First-principles data

Crystal & Space group & Method & Result & lab value \\
\hline
Ag$_{3}$TaSe$_{2}$S$_{2}$ & Pmn2$_{1}$ & r2SCAN+rVV10 & calculated VBM–CBM gap 1.6 eV & - \\
A15 V3Si & Pm-3n & r2SCAN & density ρ 5.87 g/cm3; signed distance to the hull of all other phases (positive above) -38 meV per atom; crystal binding energy relative to isolated atoms 5.16 eV atom⁻¹; density of states at the Fermi level 1.21 per eV per atom & density 5.74 g/cm³ (cubic, theoretical density) \\
potassium niobium oxide & R$\bar{3}$ & r2SCANh & calculated minimum vertical gap between the valence and conduction bands 5.40 eV; calculated band gap including spin-orbit coupling 5.31 eV; density ρ 3.96 g/cm3; signed distance to the hull of all other phases (positive above) 29 meV per atom & KNbO3 (orthorhombic, Amm2): density 4.617 g/cm³ \\
YZr3Rh3PtSb4 & R3m & r2SCAN & elastic shear modulus 65 GPa; elastic modulus 167 GPa & - \\